Computed values

Crystal; Space group; Functional; Remark; Result
SrCa2Au2; P4/mbm; r2SCAN meta-GGA; -; "unscreened plasma energy of free electrons 3.33 eV; least unscreened plasma energy over polarisations 2.94 eV; lowest plasmon 3.79 eV; width of clear window above plasmon 0.00 eV; plasmonic quality −ε1/ε2 at 633 nm 1.2; sunlight absorbed by an opaque piece 34 %"
Rh₂Mg₉Y₃; No. 71; r2SCAN meta-GGA; -; "width of hyperbolic range 0.00 eV; mean interband ε2 from 800 to 2500 nm 42"
Li4Ni3Co3Sn2O16; Cm; r2SCAN+U; -; "nearest neighbours (Li–O) 1.77 Å; nearest neighbours (Co–O) 1.87 Å; nearest neighbours (Ni–O) 1.87 Å; nearest neighbours (Sn–O) 2.02 Å"
NpNaI₄; No. 12; r2SCAN+rVV10; -; "hole mass within layers 1.9 m_e; hole density of states mass 3.0 m_e; effective density of valence states at 300 K 1.3e+20 per cm³; distance to the next valence band of its spin 0.00 eV; distance to the valence top of the other spin 0.96 eV"
YScGaGe; Amm2; r2SCAN meta-GGA; -; net moment 0.00 μB per atom
ZnPd₄Ni; No. 123; r2SCAN meta-GGA; -; "quadrupole coupling size (Zn) 4.27 MHz; highest NQR line (Zn) 1.28 MHz"
NpSbBr₆; No. 5; r2SCAN+rVV10; -; "electrons per atom (filled shells, Br 4p) 5.3; band centre from the valence band top (filled shells, Br 4p) -3.10 eV"
KCN; No. 9; r2SCAN meta-GGA; -; "nearest neighbours (C–N) 1.17 Å; nearest neighbours (K–N) 2.84 Å"
K2Li2ThS4; C2/m; r2SCAN meta-GGA; -; "energy above hull 20 meV/atom; cohesive energy 4.32 eV/atom; density 3.43 g/cm³; formation energy with spin-orbit coupling -1.810 eV/atom"
C₁₂H₂₀MnN₆O₈S₂; No. 12; r2SCAN+rVV10; -; "other spins edge below the valence band top 1.27 eV; other spins edge above the conduction band bottom 0.01 eV"
MnCuSe₄; No. 14; r2SCAN meta-GGA; -; states at the Fermi level 0.33 per eV per atom
Ba2Fe2AlF11; P32; r2SCAN+U; -; "distance to the next valence band of its spin 0.06 eV; distance to the valence top of the other spin 0.05 eV"
BaAg3Ga; Imma; r2SCAN meta-GGA; -; "absorption of a small sphere in water (400 to 700 nm) 27 μm²/μm³; absorption of a small sphere in water (700 to 1350 nm) 6.4 μm²/μm³"
NiRbPO₄; No. 148; r2SCAN+U; -; "energy above hull 0.0 meV/atom; density 3.97 g/cm³"
TaSmNaKO₅; No. 129; r2SCAN shifted to the HSE06 gap; 4f levels left out; "onset of direct absorption at 1 per μm 6.05 eV; computed onset above band gap 0.97 eV; onset of direct absorption at 10 per μm 6.54 eV; direct absorption at 589 nm 0.00 per μm; efficiency of an ideal solar cell 0.5 μm thick by direct absorption 0.0 %"
ThIn₂Hg₂I₆; No. 12; r2SCAN+rVV10; -; "energy above hull 98 meV/atom; cohesive energy 2.71 eV/atom; density 5.68 g/cm³; formation energy with spin-orbit coupling -0.701 eV/atom"
C₃₂H₃₄; No. 2; r2SCAN+rVV10; -; "mean Bader charge (C) -0.02 e; mean Bader charge (H) 0.02 e"
C₁₂H₁₆N₂O₃; No. 2; HSE06 hybrid DFT; -; "computed least direct gap 5.52 eV; computed band gap with spin-orbit coupling 5.41 eV"
UCu₂Tl₂Te₄; No. 12; r2SCAN+rVV10; -; volume 29.1 Å³ per atom
TaSr₂TlO₆; No. 14; r2SCAN meta-GGA; -; "electron mass (at 10° from the normal to the ab plane) 0.43 m_e; electron mass (along b) 0.47 m_e; electron mass (at 10° from a) 0.52 m_e"
SrCaGa4O8; Imm2; r2SCAN meta-GGA; -; distance to the next valence band 0.06 eV
AgPd₃Sb₈; No. 148; r2SCAN meta-GGA; -; volume 23.8 Å³ per atom
Ag6Ga5Al; C2/m; r2SCAN meta-GGA; -; "field gradient Vzz (Al) -1.93 ×10²¹ V/m²; field gradient's asymmetry (Al) 0.34; quadrupole coupling size (Al) 6.83 MHz; highest NQR line (Al) 2.00 MHz"
Cs3OsF7; P4/mbm; r2SCAN shifted to the HSE06 gap; -; "refractive index at 589 nm (across c) 1.56; refractive index at 589 nm (along c) 1.57"